DFT (PBEsol) run on TiPt2Cu (P4/mmm, #123) finished: N(E) within ~0.4 eV of EF = 0.455 states/eV per atom